1. one molybdenum atom incorporated on the silicon sublattice in the outermost plane of the silicon-terminated (111) face of CoSi2, molybdenum relaxes away from the ideal site: rev-vdW-DF2 height of Mo above the clean surface's top atoms -2.08 Å, displacement of Mo from the lattice site 2.08 Å, distance from Mo to the nearest Si 2.45 Å, distance from Mo to the nearest Co 2.62 Å, Bader charge of Mo 0.27 e, largest displacement of a host atom 0.28 Å
2. Mo substituting for one Ru atom at a depth of 2.3 Å in Ru(10-11): rev-vdW-DF2 height of Mo above the clean surface's top atoms -2.24 Å, displacement of Mo from the lattice site 0.04 Å, distance from Mo to the nearest Ru 2.53 Å, Bader charge of Mo 0.81 e, largest displacement of a host atom 0.04 Å
3. Mo substituting for one Ir atom at a depth of 3.8 Å in Ir(100): rev-vdW-DF2 (remark: the real surface reconstructs, unlike this one) height of Mo above the clean surface's top atoms -3.78 Å, displacement of Mo from the lattice site 0.01 Å, distance from Mo to the nearest Ir 2.70 Å, Bader charge of Mo 1.05 e, largest displacement of a host atom 0.04 Å
4. one molybdenum atom incorporated on the aluminum sublattice in the outermost plane of the aluminum-terminated (110) face of Al3Ta: rev-vdW-DF2 height of Mo above the clean surface's top atoms 0.04 Å, displacement of Mo from the lattice site 0.04 Å, distance from Mo to the nearest Al 2.65 Å, distance from Mo to the nearest Ta 2.74 Å, Bader charge of Mo -1.16 e, largest displacement of a host atom 0.12 Å
5. Mo_Al in RuAl(100) (Al termination, depth 5.8 Å): rev-vdW-DF2 height of Mo above the clean surface's top atoms -5.78 Å, displacement of Mo from the lattice site 0.02 Å, distance from Mo to the nearest Ru 2.59 Å, distance from Mo to the nearest Al 3.00 Å, Bader charge of Mo 0.80 e, largest displacement of a host atom 0.05 Å
6. Si-terminated C54-TiSi2(111) slab with one Mo-for-Si substitution in its top atomic layer, a < b < c setting: rev-vdW-DF2 (remark: the clean surface is partly reconstructed) height of Mo above the clean surface's top atoms -0.06 Å, displacement of Mo from the lattice site 0.21 Å, distance from Mo to the nearest Si 2.39 Å, distance from Mo to the nearest Ti 2.47 Å, Bader charge of Mo -0.39 e, largest displacement of a host atom 0.21 Å